Calculated properties

## amorphous In-Zn mixed oxide with a molar In-to-Zn ratio of 1:3, Zn atom (bonded to 4 O; 3.88 Å from the defect) at an O vacancy (charge +2; the missing O was bonded to 3 In and 1 Zn; nearest metals In at 2.0 Å, In at 2.2 Å, In at 2.6 Å, Zn at 2.8 Å and Zn at 2.9 Å)
HSE06 on r2SCAN geometries results
remark: such values missed their lab check; a learned potential made the glass; includes a lasting rearrangement of the glass; the sign means little, as η is near 1
C_Q(⁶⁷Zn): 11.1 MHz

## hydroxylated m-ZrO2(-111) with 4.5 × 10¹⁴ bridging OH/cm², reaction MoCl5 → MoCl4* + Cl* at a full inhibitor layer of acetylacetone (enol) (bound by Hacac + OH* → C5H7O2* + H2O; 3.0 per nm²), in-plane cell area 1.33 nm²
rev-vdW-DF2//r2SCAN+rVV10 results
remark: not checked against measurements
energy change of reaction from isolated reactants to adsorbed products: 0.48 eV

## MoOCl4 adsorbed on amorphous HfO2 with 6.7 OH per nm², coverage 0.84 per nm², reacted: split into MoOCl3 (on O) and Cl (on Hf), 1 Mo-Cl bond opened
HSE06-D3//r2SCAN+rVV10 results
remark: not checked against measurements; one small patch, and a learned potential made the glass; other products may be lower
reactive adsorption energy from the gas (negative if exothermic): -2.32 eV

## interstitial La in amorphous SiO2, for q = 0, averaged over cells with only the lowest-energy site of each counted
r2SCAN results
remark: a learned potential made the glass
net atomic charge of La from Bader analysis: 2.12 e
total spin moment of the cell: 1 Bohr magnetons

## NH2/NH-terminated β-Si3N4(0001) (6.0 NH2 nm⁻², 6.0 NH nm⁻²), band of the bend of NH bonded to two Si (2 modes per cell) at the reacting site before the step N-H* + SiH2I2 → N-SiH2I* + HI, 1.5 nm² per periodic cell
PBEsol results
remark: such values missed their lab check in r2SCAN+rVV10
intensity-weighted mean harmonic frequency: 1183 cm-1

## perovskite BaTiO3 with 2 substitutional Y_Ba and 1 V_Ba in 8 formula units, most stable ordering identified (P4mm), optimized at zero stress
r2SCAN+rVV10 results
remark: not checked against measurements; functionals give different forms of the perovskite cell
mean barium–ligand distance: 2.797 angstrom
shortest Ba–ligand distance: 2.609 angstrom
Ba-site ECoN: 11.0
largest Ba displacement magnitude u_max from ideal positions: 0.18 angstrom
mean yttrium–ligand distance: 2.403 angstrom
shortest Y–ligand distance: 2.331 angstrom

## the reaction cyclo[CCHCHCHCH]* → CHCHCHCHC* on Si-terminated tetragonal MoSi2(112)
RPBE//rev-vdW-DF2 results
remark: the barrier may be too low, as DFT didn't follow the whole path
reaction barrier measured from the adsorbed reactant: 0.84 eV

## (0001)-cut slab of B4 (wurtzite, P63mc) AlN with 7 cationic layers and vacuum on both sides, no adsorbates
r2SCAN+rVV10 results
remark: not checked against measurements; it may have no barrier to the lower form; only metastable
average cation Bader charge in cation layer 7 (counted from the positive polar surface): 2.42 e